{"formula": "RbVP2S7", "sg": "C2", "xc": "r²SCAN+rVV10", "bulk modulus [GPa]": 24}
{"formula": "Ag₄Al₇Ba₃", "sg": "C2/m, #12", "xc": "r²SCAN", "bulk modulus [GPa]": 39}
{"formula": "BiP₄Y₆", "sg": "Cmcm, #63", "xc": "r²SCAN+rVV10", "bulk modulus [GPa]": 79}
{"formula": "AlGaV", "sg": "I4/mmm, #139", "xc": "r²SCAN", "bulk modulus [GPa]": 125}
{"formula": "La₆SnZn₅", "sg": "Cmmm, #65", "xc": "r²SCAN", "bulk modulus [GPa]": 49}
{"formula": "CaLaSi3", "sg": "Cmcm", "xc": "r²SCAN", "bulk modulus [GPa]": 73}
{"formula": "Bi₂GePt₃", "sg": "Cmcm, #63", "xc": "r²SCAN", "bulk modulus [GPa]": 125}
{"formula": "Ge₂LaNi₂Ti", "sg": "P-3m1, #164", "xc": "r²SCAN", "bulk modulus [GPa]": 121}
{"formula": "In₄Sr₃Y", "sg": "P4/mmm, #123", "xc": "r²SCAN", "bulk modulus [GPa]": 36}
{"formula": "Au₅Cu₄Pd", "sg": "P4/mmm, #123", "xc": "r²SCAN", "bulk modulus [GPa]": 160}
{"formula": "Mg₂MoO₇Se", "sg": "P2₁, #4", "xc": "r²SCAN", "bulk modulus [GPa]": 53}
{"formula": "Ca₉Fe₂N₈", "sg": "C2/m, #12", "xc": "r²SCAN", "bulk modulus [GPa]": 57}